First-principles data

orthorhombic copper germanium telluride in Fdd2, #43, neutral copper vacancy defect (site 2 of 3), supercell size: 24 atoms | r2SCAN+SOC | DOS within ~0.4 eV of E$_{F}$: 0.285 states/eV per atom
rhombohedral Ga$_{6}$AlAsSb$_{6}$ in R3m, #160, neutral antimony vacancy defect (site 1 of 6), supercell size: 42 atoms | WC | DOS within ~0.4 eV of E$_{F}$: 0.170 states/eV per atom
rhombohedral FeCo$_{2}$Ni$_{2}$ in R-3m, #166 | MEAM (force field) (remark: without LO-TO splitting) | highest optical phonon frequency at Γ: 288 cm-1
hexagonal SnSSe in P6$_{3}$mc, #186, neutral selenium interstitial, supercell size: 24 atoms | r2SCAN+D3(BJ) | max. displacement of host atoms: 0.406 Å